Task: estimate the r²SCAN+rVV10 result for a Zr atom (bonded to 4 N, and to 2 O of the surface) of intact adsorbed Zr(NMe2)4 on hydroxyl-covered monoclinic ZrO2(-111) with a bridging OH density of 4.5 × 10¹⁴ cm⁻² (surface coverage 0.75 nm⁻²) (remark: a bond of the surface opens).
Answer: minimum bond distance r_min(Zr–N) 2.07 angstrom, distance from Zr to its farthest bonded N neighbor 2.34 angstrom, closest Zr–O contact distance to the surface 2.19 angstrom, longest Zr–O(surf) bond length 2.24 angstrom and perpendicular height above the outermost heavy atom of the adsorbate-free substrate 1.4 angstrom

Q: What does r²SCAN+rVV10 give for a Zr atom (in C6H18N3Zr; bonded to 3 N, and to Ge of the surface) of the adsorbed product of the step Ge-H* + Zr(NMe2)4 → Ge-Zr(NMe2)3* + HNMe2 on H/Ge(100)-(2×1) (1 ML, one H per dimer atom) (surface coverage 0.78 nm⁻²) (remark: the product may have lower forms)?
A: The minimum bond distance r_min(Zr–N) is 2.02 angstrom, the distance from Zr to its farthest bonded N neighbor is 2.03 angstrom, the Zr(adsorbate)-Ge(surface) bond distance is 2.83 angstrom and the perpendicular height above the outermost heavy atom of the adsorbate-free substrate is 2.9 angstrom.